DFT results

Al2Sc [Fd-3m], stoichiometric crystal by RPBE + transition-state theory with r2SCAN vibrations (remark: the same calculation in r2SCAN missed its lab check on diffusion in compounds; a lower path may exist) -> activation energy for net-transport (not tracer) diffusion of Al at 300 °C 1.88 eV, log10 D_Al (cm²/s) at 100 °C, net transport, not tracer -26.5, log10 D_Al (cm²/s) at 300 °C, net transport, not tracer -17.7, log10 D_Al (cm²/s) at 400 °C, net transport, not tracer -15.2
Re<sub>2</sub>Al [I4/mmm], 0.2 at% Al above stoichiometry by r2SCAN + transition-state theory with r2SCAN vibrations (remark: this method missed its lab check on diffusion in compounds; a lower path may exist) -> local Arrhenius slope −k<sub>B</sub> ∂ln D/∂(1/T) at 300 °C for net-transport, non-tracer D of Al along c 5.65 eV, log₁₀ of the c-axis Al diffusivity for net mass transport (not the tracer diffusivity) in cm²/s at 100 °C -78.3, log₁₀ of the c-axis Al diffusivity for net mass transport (not the tracer diffusivity) in cm²/s at 300 °C -51.6, log₁₀ of the c-axis Al diffusivity for net mass transport (not the tracer diffusivity) in cm²/s at 400 °C -44.3, Arrhenius pre-exponential term for net Al transport diffusivity along [001], not tracer diffusivity 0.01 cm²/s, activation volume ΔV* of the net-transport diffusion coefficient of Al along c (not the tracer coefficient) 0.78 atomic volumes